Calculated properties

DFT-HSE06 run on LaIrCoO6 (11-20) (space group P312), 5.0-Å-thick slab (remark: doubtful: it includes the strain energy of another functional's geometry) finished: surface formation energy = 0.72 J m-2
DFT (LDA) run on Na2CuCaYS4 (space group P-42m) (remark: doubtful: it includes the strain energy of another functional's geometry) finished: mixing energy relative to Na3CaYS4 and Cu3CaYS4 in the P-43m structure = -31.55 meV/atom
DFT-r2SCAN run on LuScV2O8 (space group I-4) (remark: doubtful) finished: mh* (harmonic average over directions) = 1.965 m_0
DFT-HSE06 run on SrBe2N2 (101) (space group I4/mcm), 8.9-Å-thick slab finished: computed direct band gap = 2.819 eV
DFT-r2SCAN run on Mg5Y (space group P4/mmm) finished: cell volume per atom = 24.1 Å³ per atom
DFT-r2SCAN run on ZrPd2Ag (space group P4/mmm) finished: cell volume per atom = 17.2 Å³ per atom
DFT-HSE06 run on La3Pd2CuAl3 (space group P-62m), (10-10) surface, 12.5 Å film finished: electronic density of states near the Fermi level (within about 0.2 eV) = 0.545 states/eV per atom
r2SCAN+SOC run on In2Al4N3P3 (space group P1), point defect Sn(In) (site 1 of 2), site fraction 1/4 (remark: doubtful: it includes the strain energy of another functional's geometry) finished: substitutional energy = 0.78 eV
DFT-r2SCAN run on Ca2La2Ru (space group P2/m), point defect Fe(Ru), site fraction 1/6 (remark: doubtful: the cells may differ in a second way, such as a distortion that only some of them made, so their differences needn't come from the stated change) finished: substitutional energy = 1.62 eV
DFT-PBEsol run on YAgS2 (001) (space group P-42_1m), 12.2-Å-thick slab finished: surface formation energy = 0.57 J m-2
r2SCAN+rVV10 run on pyrite-type FeTe2 (space group Pa-3), (001) surface, 15.4 Å film finished: conduction band minimum below the vacuum level = 4.62 eV
DFT-r2SCAN run on SrGeF (space group R-3m), (11-20) surface, 8.1 Å film finished: ⟨dNN⟩ = 2.455 Å, separation of the film's two opposite outermost atomic planes = 6.582 Å, minimum nearest-neighbour distance = 2.432 Å
PET-OMat-S (machine-learned potential) run on HfTaNiSi2 (space group C2/m) (remark: without LO-TO splitting) finished: highest Γ-point phonon frequency = 476 1/cm
HSEsol run on IrPtNi3Al5 (110) (space group P4mm), 8.2-Å-thick slab finished: computed band gap = 0.00 eV
r2SCAN+rVV10 run on WCo2Al (space group P4/mmm), (110) surface, 9.6 Å film finished: work function φ = 4.81 eV
DFT-r2SCAN run on Al2In2SbTe3 (space group Imm2) finished: formation energy = -0.24 eV atom⁻¹